First-principles data

r2SCAN molecular dynamics predicts that one impact of a neutral 6.8 eV Xe atom on adsorbate-free Pt(111) (target at 0 K, bombarded at 45° to the normal, line of incidence 1.34 and 1.03 Å from two Pt atoms in the top surface plane, depth zero at the highest host atom, negative on the vacuum side) (remark: one trajectory, not a mean) has a depth of the projectile (at 133.1 fs) of -1.75 Å, a depth of the projectile (at 193.1 fs) of -2.18 Å, a depth of the projectile (at 250.3 fs) of -3.00 Å, a depth of the projectile (at 278.4 fs) of -3.42 Å and a depth of the projectile (at 335.1 fs) of -4.25 Å.
r2SCAN-D4//ωB97X-D3(BJ) predicts that the gas-phase silylation BBr3 + SiH4 → BBr2SiH3 + HBr (remark: not checked against measurements) has an activation enthalpy at 298 K (from separated reactants, singlet path) of 129.4 kJ/mol.
PBE0-D3(BJ)//ωB97X-D3(BJ) gives the gas-phase dissociative electron attachment e⁻ + C6F12O → (CF3)2CFCO⁻ (as loosely held pieces) + C2F5 (parent molecule: perfluoro(2-methyl-3-pentanone)) (remark: not checked against measurements) a thermochemical threshold energy at 0 K of 0.83 eV.
TASK on r2SCAN+rVV10 geometries gives the short-circuited W(110)/Pca2_1-Hf0.5Zr0.5O2(001)/W(110) heterostructure (8 cation planes thick, ordered alloy, bcc W strained to fit the film, abrupt single-domain model, polarization counted from cubic fluorite, with 1/2 O removed for each outermost cation at its top interface, polarized away from the top interface) (remark: not checked against measurements) an out-of-plane electric field in the film (negative if it opposes the polarization) of 2.0 MV/cm.
HSE06 on r2SCAN geometries predicts that interstitial Tl in amorphous SiO2 (lowest-energy site per supercell, averaged over supercells) (remark: not checked against measurements; a learned potential made the glass; a charge between them is left out, as it didn't stay on the guest; inside a band) has a transition level above valence band (+3/+1) of -0.62 eV.
PBE0-D3(BJ) gives the gas-phase reaction Al(C2H5)2F → Al(C2H5)(CH2)F + CH3 (remark: not checked against measurements) a reaction enthalpy at 298 K of 338.7 kJ/mol and a reaction entropy at 298 K and 1 bar of 162 J/(mol K).
DFT-r2SCAN predicts that the metal-to-metal interface of fcc Cu(111) with an interfacial N dose of 3 × 10¹⁴ at/cm² (stack given from the bottom upwards, close-packed rows parallel, two leads in alignment) (remark: an idealized interface) has a mean Bader charge of the interlayer's N atoms of -1.25 e and a shortest N-Cu distance of 1.92 Å.
r2SCAN+rVV10 gives the reaction H(g) + Cl* → HCl(g) (abstraction by a radical) at a surface Si atom on Cl-covered Si(001)-2×1, strained by +1.5% in its plane (2.44 nm² slab cell) (remark: not checked against measurements) an adsorption energy before reaction (negative if bound) of -0.04 eV, a reaction energy (from the separated reactants to the separated products) of -0.38 eV, a reaction energy (from the separated reactants to the adsorbed products, before desorption) of -0.51 eV and a desorption energy of the gaseous product of 0.13 eV.
DFT-r2SCAN predicts that a Zn atom (bonded to 4 O; 3.74 Å from the defect) at an O vacancy holding one H (charge +1; as H on metal; the missing O was bonded to 1 Ga and 2 Zn; nearest metals Zn at 1.9 Å, Zn at 2.1 Å, Ga at 2.1 Å, Zn at 2.8 Å and In at 3.3 Å) in InGaZnO4 (amorphous) (remark: not checked against measurements; a learned potential made the glass; includes a lasting rearrangement of the glass; without the cell's charged background, about 0.2 eV higher per unit of positive charge; with the core hole its sign may differ) has an initial-state Zn 1s binding-energy shift (relative to its element's mean in the defect-free film) of -0.09 eV and an initial-state Zn 1s binding-energy shift (relative to the same atom without the defect) of 0.29 eV.
RPBE//rev-vdW-DF2 predicts that the reaction CHOH* → CH* + OH* on Al-terminated θ-CuAl2(001) (remark: not checked against measurements) has a reaction energy (each species adsorbed separately) of -1.67 eV.
B3LYP-D4/C-PCM predicts that the second intermediate in the aqueous cleavage of the Zr-N bond of Zr(OH)3-NH2 (a cluster model of the oxidised surface of a nitride of Zr) by HF2⁻ (3 further explicit waters, etchant at 1 mol/L, a path on which the metal first binds the new group; at this point: with the bond whole and a new group other than water on the metal) has a Zr-N distance (bond to the leaving group) of 2.422 Å.
r2SCAN+rVV10 gives the etch step *IrO + *O → IrO2(g) (the Ir is an adatom, and takes O from the terrace) on Ir(111) with 1.0 O per nm² on its terrace (1.02 nm² cell) (remark: not checked against measurements; the open-shell product is less sure) a reaction energy (to the separated products) of 4.66 eV and a desorption energy of the gaseous product of 4.08 eV.